Formula & System & Functional & Remark & Result \\
\hline
Ru (10-10), bare & reaction MoCl5 → MoCl4* + Cl* at a full inhibitor layer of (dimethylamino)trimethylsilane (bound by SiMe3(NMe2) → SiC5H14N* + ½ H2; 2.2 per nm²), less one molecule per cell,, 0.92 nm² surface unit cell, gas-phase pressure of 10 Pa & transition-state theory on r2SCAN+rVV10 & not checked against measurements; r2SCAN+rVV10's magnetism here may be an artefact; with estimated vibrations & Arrhenius activation energy of the reaction from the adsorbed state at 400 °C 0.47 eV; log10(A / s⁻¹) for the reaction from the adsorbed state at 400 °C 13.2; log10(k/s⁻¹) from the adsorbed state at 400 °C 9.7; lg(k_rev/s⁻¹), T = 400 °C 7.9; log10 of the gross forward rate per site in s⁻¹ at 400 °C, not corrected for the reverse reaction 4.1 \\
W (110), bare & H2 adsorbed on a full inhibitor layer of methanethiol (bound by MeSH → CH3S* + ½ H2; 8.1 per nm²), 1.48 nm² supercell & optB88-vdW//r2SCAN+rVV10 & r2SCAN+rVV10 missed its lab check on layers' densities and losses & molecular adsorption energy (negative if bound) -0.08 eV \\
(-111) facet of monoclinic HfO2 bearing 2.3 terminal and 2.3 bridging hydroxyl (OH) groups per square nanometer & MoF6 adsorbed, 1.31 nm² supercell & transition-state theory on ωB97M-V//r2SCAN+rVV10 & not checked against measurements; includes a rearrangement of the surface; the adsorbed molecule has a nearly broken bond; the reference surface relaxed to a lower form & Arrhenius Ea for molecular desorption at 250 °C 2.52 eV; log10 k_des (k_des in s⁻¹) for desorption of the intact molecule at 150 °C -11.3; log10 k_des (k_des in s⁻¹) for desorption of the intact molecule at 250 °C -5.5; log10 k_des (k_des in s⁻¹) for desorption of the intact molecule at 350 °C -1.6; log10 k_des (k_des in s⁻¹) for desorption of the intact molecule at 450 °C 1.2 \\
SiOCH, modeled as methylated amorphous SiO2 with 2.8 Si-CH3 and 1.4 OH per nm² & reaction PhPO3H2 → C6H6O3P* + H* (by O-H scission, opening one of the surface's Si-O bonds; PhPO3H2 = phenylphosphonic acid), 1.45 nm² surface unit cell, gas-phase pressure of 10 Pa & transition-state theory on rev-vdW-DF2//r2SCAN+rVV10 & this method missed its lab check on sticking probabilities; a lower path may exist; one patch of a glass that a learned potential made; the slab may have a lower form; with estimated vibrations & log10(k/s⁻¹) from the adsorbed state at 250 °C -3.8 \\
amorphous Si3N4 surface with 4.3 NH2 nm⁻² and 4.3 NH nm⁻² & HfCl4 adsorbed on a full inhibitor layer of pinacolborane (bound by HBpin + H* → BC6H12O2* + H2; 1.7 per nm²), 1.16 nm² surface unit cell, gas-phase pressure of 10 Pa & transition-state theory on HSE06-D3(BJ)//r2SCAN+rVV10 & not checked against measurements; one patch of a glass that a learned potential made; the slab has a lower form; with estimated vibrations & base-10 logarithm of the equilibrium fractional coverage of the intact adsorbate at 250 °C, without reactions 0.0 \\
TiN (100), bare & reaction CCTBA → Co2(CO)5(C6H10)* + CO* (CCTBA = dicobalt hexacarbonyl tert-butylacetylene) at a full inhibitor layer of aniline (bound by aniline → C6H6N* + ½ H2; 4.5 per nm²), less one molecule per cell,, 1.78 nm² supercell & optB88-vdW//r2SCAN+rVV10 & not checked against measurements & ETS relative to the separated reactants 0.36 eV; transition-state energy relative to the adsorbed state 1.44 eV; change in transition-state energy on inhibition, inhibited minus uninhibited, most favourable site on each surface 2.11 eV; reaction energy to the adsorbed products, relative to the separated reactants 0.34 eV \\
CoSi2(111) (bare, Si-Co-Si termination) & reaction [C6H6N]* + MoCl5 → Cl* + [C6H6N]MoCl4 at a full inhibitor layer of aniline (bound by aniline → C6H6N* + H*; 3.6 per nm²), 1.10 nm² supercell & r2SCAN+rVV10 & not checked against measurements; an unconfirmed saddle; the adsorbed precursor is ionized, so this holds only at about one per cell & transition-state energy relative to the adsorbed state 1.61 eV \\
wurtzite CoO(0001) with 5.7 bridging OH per nm² (a model of cobalt's native oxide) & reaction [C4H9O3P]H* + MoCl5 → [C4H9O3P]MoCl4* + HCl at a full inhibitor layer of butylphosphonic acid (bound by BuPO3H2 → PC4H10O3* + H*; 2.8 per nm²), 1.40 nm² cell & r2SCAN+rVV10 & not checked against measurements; a chelated product may be lower & reaction energy to the adsorbed products, relative to the separated reactants -1.23 eV \\